Simulation summary

## RbBeAs in P-6m2
PET-OMAD-S (machine-learned potential) results
heat of formation: -0.35 eV/atom

## Ti2CoAl3 in P4/mmm
r2SCAN results
heat of formation: -0.47 eV/atom

## W2TiMoTe8 in P3m1
rVV10 results
bulk modulus K: 38 GPa

## In2Al2N3P in Cm, +1% uniaxial strain along [001]
HSE06 results
calculated min. direct gap: 0.516 eV
E_strain: 0.820 meV/atom
uniaxial stress σ (positive in tension): 1.787 GPa

## TaRh5 in Cmmm
MACE-MPA-0 (machine-learned potential) results
heat of formation: -0.37 eV/atom

## NbTiSi2 in Pmn21
LDA results
density of states N(E) averaged over approximately EF ± 0.2 eV: 0.532 states/eV per atom

## Ag3Al in Pm-3m
r2SCAN results
room-temperature resistivity: 6.3 μΩ cm
measured: Ag3Al (P4332): resistivity 36.4 μΩ cm (298 K, printed as conductivity)

## Rh3Pt in I4/mmm
PBEsol results
room-temperature resistivity: 5.7 μΩ cm

## YNi4Si in Cmmm
HSE06 results
density of states N(E) averaged over approximately EF ± 0.2 eV: 0.415 states/eV per atom

## Ba4SeTe3 in Cmmm, +1.6% biaxial strain in the (001) plane
SevenNet-0 (machine-learned potential) results
cell volume per atom: 42.0 Å³/atom

## Sn3S4Se2 in C2/m
HSE06+D3(BJ) results
bulk modulus K: 41 GPa

## CoPt8 in I4/mmm
HSEsol results
calculated energy gap: 0.00 eV

## ordered Sn1.5Si1.5Pb in Amm2, at 3 GPa
r2SCAN results
density of states N(E) averaged over approximately EF ± 0.2 eV: 0.090 states/eV per atom

## PdPtB2 in I-4m2, at 4.5 GPa
r2SCAN results
remark: without LO-TO splitting
maximum zone-center phonon frequency (no LO-TO splitting): 994 cm⁻¹

## PdCu2Sn4 in R-3m
PBEsol results
cell volume per atom: 20.0 Å³/atom

## RuAl3 in Cmcm
PBEsol results
cell volume per atom: 14.9 Å³/atom

## rutile germanium dioxide in P4_2/mnm
HSE12s results
remark: without LO-TO splitting
maximum zone-center phonon frequency (no LO-TO splitting): 899 cm⁻¹
measured: highest zone-centre phonon 870 cm⁻¹ (rutile, single crystal, B2g, Raman)

## Ga3AlBSb5 in Imm2
r2SCAN results
heat of formation: -0.03 eV/atom

## MoSiGe in P3_212
MS0 results
remark: doubtful: the gap is so narrow that the bands may be inverted
harmonic average of the effective mass of holes over crystal directions: 0.498 m_0

## La3C2 in P-3m1
PBEsol results
lowest optical phonon frequency at Γ (imaginary shown as negative): 53.09 cm⁻¹
ρph(300 K) in the ab plane: 101.7 μΩ cm
c-axis electron-phonon resistivity at 300 K: 298.9 μΩ cm
electron-phonon coupling parameter: 0.685
mean free path le of conduction electrons at 300 K: 2.719 nm

## RuRh2Pt in I-4m2, +1.5% uniaxial strain along [001]
PBEsol results
cell volume per atom: 13.9 Å³/atom

## Hf2NbBi in P4/mmm
AM05 results
cell volume per atom: 21.1 Å³/atom

## LiAg3TiS4 in P-43m
PBEsol+U results
cell volume per atom: 22.4 Å³/atom

## NaIF6 in R-3
HSE06 results
remark: doubtful: it relaxed to a cell whose proportions differ from the given one's by over 8%
calculated energy gap: 5.40 eV